Computed values

With r2SCAN ΔSCF on r2SCAN+rVV10 geometries, we obtain for a surface Ru atom (bonded to 3 H and 9 Ru, and to Al of the adsorbate; 0.1 Å above the adsorbate-free surface's top heavy atom) beside intact adsorbed AlMeCl2 on Ru(0001), with a full layer of H in fcc hollows (coverage 0.99 per nm²) (remark: its lab check passed, but had no case like this) a BE(Ru 3d5/2) relative to the Fermi edge with single-line experimental calibration of 279.76 eV, a Ru 3d5/2 CLS relative to the substrate component of -0.24 eV, an initial-state component of the Ru 3d5/2 binding energy shift with respect to the substrate line of -0.25 eV and a final-state term of ΔEB(Ru 3d5/2) relative to the substrate peak of 0.01 eV.